Relaxed structures from a DFT study of TiCp(NMe2)3 adsorbed on bare C54-TiSi2(001)

They can include metastable forms and reference structures, such as a clean host or a free molecule. Learned potentials proposed many of the starting structures, and made any amorphous part.

A slab (11 C, 23 H, 3 N, 64 Si and 33 Ti atoms), relaxed in vdW-DF2 with the first 48 atoms held:
134
Lattice="12.8861 0 0 -1.8106 12.8293 0 0 0 30.81" pbc="T T F"
Si 5.096 0.261 5.135
Ti 2.303 0.802 5.135
Si 12.396 1.342 5.135
Si 9.702 1.865 5.135
Ti 6.909 2.405 5.135
Si 4.116 2.946 5.135
Si 1.421 3.468 5.135
Ti 11.515 4.009 5.135
Si 8.722 4.55 5.135
Si 6.028 5.072 5.135
Ti 3.235 5.613 5.135
Si 0.442 6.154 5.135
Si 10.634 6.676 5.135
Ti 7.841 7.217 5.135
Si 5.048 7.757 5.135
Si 2.354 8.28 5.135
Ti -0.44 8.82 5.135
Si 9.654 9.361 5.135
Si 6.959 9.883 5.135
Ti 4.166 10.424 5.135
Si 1.373 10.964 5.135
Si -1.321 11.486 5.135
Ti 8.773 12.027 5.135
Si 5.979 12.568 5.135
Ti 0 0 7.319
Si 10.093 0.541 7.319
Si 7.399 1.063 7.319
Ti 4.606 1.604 7.319
Si 1.813 2.144 7.319
Si 12.005 2.666 7.319
Ti 9.212 3.207 7.319
Si 6.419 3.749 7.319
Si 3.725 4.27 7.319
Ti 0.931 4.811 7.319
Si 11.025 5.352 7.319
Si 8.331 5.873 7.319
Ti 5.538 6.415 7.319
Si 2.745 6.956 7.319
Si 0.05 7.478 7.319
Ti 10.144 8.019 7.319
Si 7.35 8.559 7.319
Si 4.656 9.081 7.319
Ti 1.864 9.622 7.319
Si -0.929 10.163 7.319
Si 9.262 10.685 7.319
Ti 6.469 11.226 7.319
Si 3.677 11.766 7.319
Si 0.982 12.288 7.319
Si 3.703 0.5 9.453
Si 0.736 1.154 9.465
Si 8.326 2.143 9.452
Si 5.403 2.881 9.52
Ti 2.753 3.176 9.542
Si -0.063 3.824 9.506
Si 10.148 4.299 9.542
Ti 7.342 4.815 9.485
Si 4.567 5.267 9.482
Ti -0.885 6.412 9.487
Ti 3.721 7.984 9.52
Si 0.959 8.558 9.477
Si 11.123 9.044 9.452
Ti 8.332 9.654 9.5
Si 2.861 10.585 9.505
Si 10.273 11.744 9.464
Si 7.225 12.312 9.499
Ti 6.359 0.038 9.62
Ti 10.994 1.625 9.618
Si 2.024 5.752 9.559
Si 9.239 6.93 9.555
Si 6.422 7.45 9.612
Ti 0.04 11.224 9.593
Si 5.568 10.177 9.651
Si 2.058 0.623 11.341
Si 8.755 11.986 11.312
Si 7.143 3.022 11.391
Ti 0.274 2.465 11.64
Ti 1.44 7.153 11.586
Si 11.565 7.879 11.569
Si 8.837 8.26 11.568
Ti 10.675 10.35 11.577
Ti 2.389 11.967 11.599
Ti 8.596 0.86 11.658
Si 5.081 1.697 11.687
Si 10.086 3.153 11.69
Si -0.32 5.026 11.673
Si 7.098 6.128 11.673
Si 0.691 9.637 11.692
Si 2.091 4.544 11.821
Si 3.258 9.468 11.757
Si 5.253 11.434 11.753
Ti 9.897 5.817 11.921
Ti 6.085 8.776 11.888
Si 3.976 7.257 12.118
Si 11.049 1.16 12.604
Si -0.149 11.507 12.712
Ti 2.908 2.418 12.961
H 8.518 10.119 13.778
Ti 7.811 7.059 13.851
H 5.627 4.53 13.984
N 6.75 8.933 14.041
N 9.785 6.215 14.116
H 10.609 8.179 14.357
C 7.66 10.047 14.448
H 7.14 11.013 14.417
H 9.166 4.195 14.47
H 0.693 0.844 14.648
H 0.455 3.52 14.682
C 1.494 1.546 14.814
C 1.37 2.962 14.821
H 10.877 4.508 14.821
H 11.733 6.875 14.752
C 10.681 7.188 14.809
H 4.939 8.108 14.826
C 9.863 4.926 14.877
H 5.018 9.881 14.875
C 5.952 4.737 15.004
N 6.818 5.903 15.034
C 5.596 8.957 14.999
C 2.854 1.221 15.08
C 2.655 3.519 15.099
H 3.263 0.226 15.151
H 2.878 4.571 15.177
C 3.572 2.439 15.265
H 6.472 3.844 15.389
H 4.618 2.512 15.508
H 8.028 9.898 15.475
H 5.065 4.896 15.631
H 9.627 5.08 15.937
H 10.417 7.268 15.875
H 5.951 8.927 16.038
C 7.141 6.312 16.413
H 7.831 7.171 16.423
H 7.626 5.503 16.976
H 6.24 6.62 16.961

A slab (11 C, 23 H, 3 N, 64 Si and 33 Ti atoms), relaxed in optB88-vdW with the first 48 atoms held:
134
Lattice="12.6778 0 0 -1.7814 12.6219 0 0 0 30.312" pbc="T T F"
Si 5.014 0.257 5.052
Ti 2.265 0.789 5.052
Si 12.195 1.321 5.052
Si 9.545 1.835 5.052
Ti 6.797 2.366 5.052
Si 4.05 2.899 5.052
Si 1.398 3.412 5.052
Ti 11.329 3.945 5.052
Si 8.581 4.476 5.052
Si 5.93 4.99 5.052
Ti 3.183 5.522 5.052
Si 0.434 6.054 5.052
Si 10.462 6.568 5.052
Ti 7.714 7.1 5.052
Si 4.966 7.632 5.052
Si 2.316 8.146 5.052
Ti -0.433 8.677 5.052
Si 9.498 9.21 5.052
Si 6.847 9.723 5.052
Ti 4.099 10.256 5.052
Si 1.351 10.787 5.052
Si -1.299 11.3 5.052
Ti 8.631 11.833 5.052
Si 5.883 12.365 5.052
Ti 0 0 7.201
Si 9.93 0.532 7.201
Si 7.279 1.046 7.201
Ti 4.532 1.578 7.201
Si 1.783 2.11 7.201
Si 11.811 2.623 7.201
Ti 9.063 3.156 7.201
Si 6.315 3.688 7.201
Si 3.665 4.201 7.201
Ti 0.916 4.733 7.201
Si 10.847 5.265 7.201
Si 8.196 5.779 7.201
Ti 5.448 6.311 7.201
Si 2.701 6.843 7.201
Si 0.049 7.357 7.201
Ti 9.98 7.889 7.201
Si 7.231 8.421 7.201
Si 4.581 8.934 7.201
Ti 1.834 9.466 7.201
Si -0.914 9.999 7.201
Si 9.113 10.512 7.201
Ti 6.364 11.045 7.201
Si 3.617 11.576 7.201
Si 0.966 12.089 7.201
Si 3.651 0.479 9.33
Si 0.938 1.017 9.334
Si -0.021 3.711 9.338
Si 1.863 5.767 9.319
Ti 3.66 7.868 9.323
Si 0.92 8.434 9.34
Si 10.905 8.954 9.301
Si 9.964 11.591 9.34
Si 7.277 12.108 9.323
Ti 4.565 12.608 9.325
Ti 10.876 1.599 9.403
Si 8.111 2.153 9.354
Ti 2.709 3.13 9.398
Si 9.967 4.26 9.376
Ti 7.241 4.747 9.416
Ti -0.871 6.304 9.411
Si 9.008 6.865 9.435
Ti 8.187 9.467 9.395
Si 5.442 10.004 9.435
Si 2.816 10.453 9.361
Ti 0.034 11.037 9.387
Si 5.443 2.627 9.469
Si 4.53 5.232 9.505
Si 6.389 7.353 9.466
Si 3.21 1.587 11.421
Ti 0.443 2.347 11.399
Si 2.279 4.654 11.43
Ti 1.355 7.092 11.427
Si 11.31 7.835 11.381
Ti 10.499 10.289 11.428
Si 7.686 10.955 11.399
Si 11.412 0.15 11.502
Ti 8.648 0.829 11.451
Si 5.879 1.198 11.542
Si 10.336 3.068 11.463
Si 7.659 3.281 11.499
Si -0.28 4.836 11.508
Si 3.183 9.143 11.494
Si 0.586 9.621 11.505
Ti 2.314 11.753 11.475
Si -0.476 12.471 11.515
Si 4.045 6.689 11.588
Si 8.753 8.215 11.627
Si 5.027 11.439 11.574
Ti 9.544 5.595 11.688
Si 6.747 6.031 11.683
Ti 5.927 8.719 11.731
Ti 4.767 3.668 12.052
N 9.655 5.995 13.763
Ti 7.713 7.111 13.759
N 6.348 8.872 13.802
H 10.778 7.793 13.989
H 8.012 10.194 13.989
H 2.99 1.907 14.097
C 3.737 2.692 14.052
C 3.474 4.093 14.065
H 8.78 4.082 14.131
H 2.495 4.558 14.11
H 11.741 6.299 14.129
H 5.658 1.561 14.24
C 5.144 2.511 14.158
C 5.748 3.791 14.223
C 4.717 4.767 14.167
H 4.847 5.837 14.235
H 4.55 7.791 14.221
H 6.424 10.959 14.251
H 6.802 3.985 14.355
C 10.763 6.763 14.364
C 7.013 10.039 14.415
H 10.502 4.188 14.524
C 9.548 4.742 14.547
C 5.133 8.628 14.618
H 4.478 9.516 14.602
H 10.669 6.791 15.46
H 7.116 9.901 15.502
H 9.295 4.961 15.597
N 7.566 6.913 15.717
H 5.405 8.412 15.664
H 9 8.476 15.789
H 6.144 5.399 16.119
C 8.42 7.825 16.461
C 6.82 6.078 16.639
H 9.142 7.28 17.098
H 7.833 8.481 17.131
H 7.497 5.467 17.269
H 6.215 6.691 17.335

A slab (64 Si and 32 Ti atoms), relaxed in rev-vdW-DF2 with the first 48 atoms held:
96
Lattice="12.6175 0 0 -1.7729 12.5619 0 0 0 30.168" pbc="T T F"
Si 4.99 0.255 5.028
Ti 2.255 0.785 5.028
Si 12.138 1.314 5.028
Si 9.5 1.826 5.028
Ti 6.765 2.355 5.028
Si 4.03 2.885 5.028
Si 1.392 3.396 5.028
Ti 11.275 3.926 5.028
Si 8.541 4.455 5.028
Si 5.902 4.967 5.028
Ti 3.168 5.496 5.028
Si 0.432 6.026 5.028
Si 10.412 6.536 5.028
Ti 7.678 7.066 5.028
Si 4.942 7.595 5.028
Si 2.305 8.107 5.028
Ti -0.43 8.636 5.028
Si 9.453 9.166 5.028
Si 6.814 9.677 5.028
Ti 4.08 10.207 5.028
Si 1.344 10.736 5.028
Si -1.293 11.247 5.028
Ti 8.59 11.777 5.028
Si 5.855 12.306 5.028
Ti 0 0 7.167
Si 9.883 0.53 7.167
Si 7.244 1.041 7.167
Ti 4.51 1.571 7.167
Si 1.775 2.1 7.167
Si 11.755 2.611 7.167
Ti 9.02 3.141 7.167
Si 6.285 3.67 7.167
Si 3.647 4.181 7.167
Ti 0.912 4.71 7.167
Si 10.795 5.24 7.167
Si 8.157 5.751 7.167
Ti 5.422 6.281 7.167
Si 2.688 6.811 7.167
Si 0.049 7.322 7.167
Ti 9.932 7.852 7.167
Si 7.197 8.381 7.167
Si 4.559 8.892 7.167
Ti 1.825 9.421 7.167
Si -0.91 9.951 7.167
Si 9.069 10.462 7.167
Ti 6.334 10.992 7.167
Si 3.6 11.521 7.167
Si 0.961 12.032 7.167
Si 1.8 5.794 9.169
Ti 6.331 0.003 9.317
Si 3.601 0.505 9.307
Ti 10.826 1.568 9.348
Si 8.085 2.157 9.328
Si 0.022 3.673 9.334
Si 9.953 4.176 9.285
Ti 7.209 4.723 9.308
Si 9.033 6.814 9.292
Ti 3.675 7.832 9.342
Si 10.897 8.903 9.298
Si 5.418 9.962 9.313
Si 2.77 10.417 9.301
Ti 0.065 10.954 9.293
Si 9.927 11.531 9.326
Si 7.259 12.081 9.302
Si 0.965 0.987 9.366
Si 5.427 2.603 9.357
Ti -0.882 6.282 9.37
Si 6.364 7.285 9.376
Ti 8.127 9.449 9.367
Ti 2.692 3.15 9.458
Si 4.387 5.269 9.464
Si 0.943 8.324 9.482
Ti 8.592 0.881 11.445
Si 10.337 3.039 11.402
Si -0.363 4.809 11.45
Ti 9.54 5.517 11.401
Si 11.136 7.749 11.422
Si 8.626 7.952 11.428
Ti 6.076 8.752 11.445
Si 3.261 9.226 11.42
Ti 10.367 10.196 11.443
Si 7.706 11.004 11.441
Si 5.1 11.223 11.441
Ti 2.351 11.684 11.437
Si 11.442 0.181 11.484
Si 5.902 1.297 11.484
Si 3.365 1.54 11.523
Ti 0.478 2.349 11.474
Si 7.725 3.486 11.495
Ti 5.005 3.909 11.529
Ti 2.327 5.615 11.483
Si -0.345 12.194 11.514
Si 6.847 5.91 11.565
Si 0.447 9.818 11.565
Si 4.496 6.796 11.795
Si 2.615 3.415 12.495

A slab (64 Si and 32 Ti atoms), relaxed in vdW-DF2 with the first 48 atoms held:
96
Lattice="12.8861 0 0 -1.8106 12.8293 0 0 0 30.81" pbc="T T F"
Si 5.096 0.261 5.135
Ti 2.303 0.802 5.135
Si 12.396 1.342 5.135
Si 9.702 1.865 5.135
Ti 6.909 2.405 5.135
Si 4.116 2.946 5.135
Si 1.421 3.468 5.135
Ti 11.515 4.009 5.135
Si 8.722 4.55 5.135
Si 6.028 5.072 5.135
Ti 3.235 5.613 5.135
Si 0.442 6.154 5.135
Si 10.634 6.676 5.135
Ti 7.841 7.217 5.135
Si 5.048 7.757 5.135
Si 2.354 8.28 5.135
Ti -0.44 8.82 5.135
Si 9.654 9.361 5.135
Si 6.959 9.883 5.135
Ti 4.166 10.424 5.135
Si 1.373 10.964 5.135
Si -1.321 11.486 5.135
Ti 8.773 12.027 5.135
Si 5.979 12.568 5.135
Ti 0 0 7.319
Si 10.093 0.541 7.319
Si 7.399 1.063 7.319
Ti 4.606 1.604 7.319
Si 1.813 2.144 7.319
Si 12.005 2.666 7.319
Ti 9.212 3.207 7.319
Si 6.419 3.749 7.319
Si 3.725 4.27 7.319
Ti 0.931 4.811 7.319
Si 11.025 5.352 7.319
Si 8.331 5.873 7.319
Ti 5.538 6.415 7.319
Si 2.745 6.956 7.319
Si 0.05 7.478 7.319
Ti 10.144 8.019 7.319
Si 7.35 8.559 7.319
Si 4.656 9.081 7.319
Ti 1.864 9.622 7.319
Si -0.929 10.163 7.319
Si 9.262 10.685 7.319
Ti 6.469 11.226 7.319
Si 3.677 11.766 7.319
Si 0.982 12.288 7.319
Si 3.661 0.538 9.498
Si 1.004 0.98 9.525
Si 5.513 2.646 9.519
Si 10.043 4.355 9.462
Si 4.689 5.336 9.486
Si 1.713 6.126 9.51
Ti 11.95 6.397 9.534
Si 9.121 6.963 9.458
Si 6.514 7.489 9.495
Ti 3.76 8.041 9.483
Si 0.847 8.504 9.508
Si 11.235 9.04 9.542
Si 5.602 10.157 9.486
Si 2.753 10.601 9.525
Ti 0.059 11.181 9.516
Si 10.122 11.785 9.493
Si 7.472 12.257 9.507
Ti 4.658 12.818 9.538
Ti 11.07 1.611 9.588
Si 8.277 2.216 9.566
Ti 2.724 3.211 9.633
Si 0.076 3.752 9.558
Ti 7.352 4.785 9.555
Ti 8.325 9.605 9.594
Si 3.358 6.193 11.294
Ti 8.604 0.76 11.614
Si 5.838 1.461 11.641
Si 11.457 4.15 11.553
Ti 9.341 5.616 11.587
Si 10.396 7.911 11.582
Ti 6.061 8.771 11.575
Si 5.247 11.27 11.647
Ti 2.41 11.963 11.619
Si 11.703 0.082 11.707
Ti 0.413 2.247 11.699
Ti 4.816 3.975 11.652
Ti 1.03 5.081 11.748
Si 3.411 9.541 11.668
Ti 10.679 10.465 11.652
Si 3.27 1.564 11.753
Si 7.921 11.198 11.773
Si -0.371 12.567 11.779
Si 7.633 3.247 11.895
Si 0.362 10.388 12.168
Si 6.859 5.404 12.312
Si 10.706 2.03 12.536
Si 8.483 9.035 12.557
Si 2.486 3.396 12.872

A slab (64 Si and 32 Ti atoms), relaxed in optB88-vdW with the first 48 atoms held:
96
Lattice="12.6778 0 0 -1.7814 12.6219 0 0 0 30.312" pbc="T T F"
Si 5.014 0.257 5.052
Ti 2.265 0.789 5.052
Si 12.195 1.321 5.052
Si 9.545 1.835 5.052
Ti 6.797 2.366 5.052
Si 4.05 2.899 5.052
Si 1.398 3.412 5.052
Ti 11.329 3.945 5.052
Si 8.581 4.476 5.052
Si 5.93 4.99 5.052
Ti 3.183 5.522 5.052
Si 0.434 6.054 5.052
Si 10.462 6.568 5.052
Ti 7.714 7.1 5.052
Si 4.966 7.632 5.052
Si 2.316 8.146 5.052
Ti -0.433 8.677 5.052
Si 9.498 9.21 5.052
Si 6.847 9.723 5.052
Ti 4.099 10.256 5.052
Si 1.351 10.787 5.052
Si -1.299 11.3 5.052
Ti 8.631 11.833 5.052
Si 5.883 12.365 5.052
Ti 0 0 7.201
Si 9.93 0.532 7.201
Si 7.279 1.046 7.201
Ti 4.532 1.578 7.201
Si 1.783 2.11 7.201
Si 11.811 2.623 7.201
Ti 9.063 3.156 7.201
Si 6.315 3.688 7.201
Si 3.665 4.201 7.201
Ti 0.916 4.733 7.201
Si 10.847 5.265 7.201
Si 8.196 5.779 7.201
Ti 5.448 6.311 7.201
Si 2.701 6.843 7.201
Si 0.049 7.357 7.201
Ti 9.98 7.889 7.201
Si 7.231 8.421 7.201
Si 4.581 8.934 7.201
Ti 1.834 9.466 7.201
Si -0.914 9.999 7.201
Si 9.113 10.512 7.201
Ti 6.364 11.045 7.201
Si 3.617 11.576 7.201
Si 0.966 12.089 7.201
Si 9.896 4.202 9.336
Si 4.583 5.243 9.332
Si 1.683 5.955 9.311
Ti 11.762 6.29 9.345
Si 9.022 6.881 9.33
Si 2.744 10.503 9.346
Ti 0.058 11.018 9.307
Si 9.964 11.566 9.344
Ti 6.341 0.025 9.39
Si 3.602 0.577 9.351
Si 0.936 0.999 9.399
Si 8.149 2.142 9.417
Si 5.444 2.63 9.351
Si 0.037 3.716 9.422
Ti 7.235 4.753 9.39
Si 6.345 7.343 9.396
Ti 3.65 7.891 9.389
Si 10.982 8.865 9.357
Ti 8.162 9.47 9.376
Si 5.448 10.006 9.352
Si 7.331 12.097 9.388
Ti 10.887 1.578 9.499
Ti 2.66 3.235 9.485
Si 0.981 8.396 9.505
Si 3.137 5.819 11.19
Si 11.108 3.714 11.398
Ti 9.445 5.582 11.437
Ti 10.495 10.16 11.442
Ti 2.336 11.857 11.45
Ti 8.454 0.73 11.542
Si 5.847 1.52 11.486
Si 3.303 1.735 11.535
Si 7.924 3.388 11.509
Ti 5.017 3.962 11.495
Ti 0.471 5.26 11.502
Si 6.577 6.139 11.505
Si 11.296 7.631 11.498
Si 8.701 8.05 11.451
Ti 5.98 8.727 11.482
Si 3.213 9.37 11.454
Si 7.688 10.854 11.51
Si 5.054 11.184 11.479
Si -0.352 12.191 11.537
Ti 0.508 2.247 11.572
Si 0.517 9.841 11.58
Si 9.79 12.59 11.565
Si 2.504 3.781 12.378
Si 10.623 1.761 12.611
